Computed values

* Mg_Ga defect near the interface between amorphous HfO2 and the amorphous InGa3Zn2O8 beneath it, layer: amorphous InGa3Zn2O8, distance from interface 2: 0.5 Å, bonded atoms: 4 O: HSE06 (remark: one site in one model; involves a charge at which the stack's own anions bond to each other; this method missed its lab check) effective correlation energy U_eff at charge state 0 -0.83 eV
* interstitial C defect in the near-interface region of a SiO2/4H-SiC(1-100) stack, 6.2 Å into 4H-SiC from interface 2, configuration with 1 C + 2 Si neighbours in the +2 state and 4 Si neighbours in the -2 state: HSE06 (remark: one site in one model; this method missed its lab check) effective correlation energy U_eff at charge state +1 0.72 eV